Within a learned potential, harmonic, on a structure that the potential relaxed and DFT didn't, monoclinic Ag16In15SbSe16S16 (No. 5) (element: Sb) is found to have a lowest optical phonon at Γ (negative if imaginary) by a learned potential of 7 cm⁻¹, a highest phonon at Γ without the LO shift by a learned potential of 344 cm⁻¹, a lowest phonon among the waves that double the cell (negative if imaginary) by a learned potential of 4 cm⁻¹, a most imaginary phonon (negative, or 0 if there is none) by a learned potential of 0 cm⁻¹, a top of the phonon spectrum by a learned potential of 347 cm⁻¹ and a mean phonon frequency by a learned potential of 151 cm⁻¹.